Computed values

Task: estimate the DFT (r2SCAN) result for tetragonal NaAlSnS4 (space group I-4) (non-spin-polarized).
Answer: density 2.74 g cm⁻³

Task: estimate the r2SCAN+rVV10 result for RbTaB6O12 (space group P213).
Answer: density 3.34 g cm⁻³, E_compound − E_competing phases 78 meV per atom and cohesive energy 6.71 eV atom⁻¹

Q: What does DFT (r2SCAN) give for tetragonal Zr5Ir3N (space group I4/mcm)?
A: The density is 10.62 g cm⁻³, the E_compound − E_competing phases is 176 meV per atom, the cohesive energy is 7.04 eV atom⁻¹ and the density of states at the Fermi energy is 0.66 per eV per atom.

Q: What does DFT (r2SCAN) give for Ba8CdTe3O18 (space group P21/c)?
A: The density is 6.56 g cm⁻³, the E_compound − E_competing phases is 8 meV per atom and the cohesive energy is 4.89 eV atom⁻¹.